Calculated properties

r2SCAN+U shifted to the HSE06 gap run on As4Ba2Fe2O11 (I4/mcm) finished: refractive index at long wavelengths = 1.94, electronic permittivity = 3.76, refractive index at 589 nm = 2.00, birefringence at long wavelengths = 0.014, birefringence at 589 nm = 0.016, Abbe number = 22
r2SCAN run on CaLaRh4Sn2 (P-6m2) finished: interband ε2 (0.5 eV) = 79, interband ε2 (0.75 eV) = 43, interband ε2 (1 eV) = 27, interband ε2 (1.25 eV) = 27, interband ε2 (1.5 eV) = 24, interband ε2 (2 eV) = 15
r2SCAN run on EuHg3 (P6_3/mmc) finished: width of hyperbolic range = 0.00 eV, mean interband ε2 from 800 to 2500 nm = 44
r2SCAN run on CrAu8 (I4/mmm) finished: sizes of spin moments (with spin-orbit coupling, Cr) = 3.81 μB, net spin moment (with spin-orbit coupling) = 4.35 μB per formula unit
r2SCAN+rVV10 shifted to the HSE06 gap run on CuInGa4Se8 (P-42m) finished: refractive index at long wavelengths = 2.73, electronic permittivity = 7.46, refractive index at 589 nm = 3.01, birefringence at long wavelengths = 0.062, birefringence at 589 nm = 0.163, onset of direct absorption at 1 per μm = 1.54 eV
r2SCAN run on AgLaO3 (R-3c) finished: states at the Fermi level = 0.16 per eV per atom
r2SCAN run on Ba2Ge6Sr (Immm) finished: formation energy = -0.5 eV per atom
r2SCAN run on B2Ir5Y2 (R-3m) finished: shear modulus = 103 GPa, Young's modulus = 269 GPa, Poisson ratio = 0.31, density = 14.3 g/cm³, hydrostatic bulk modulus = 231 GPa, universal anisotropy index = 0.29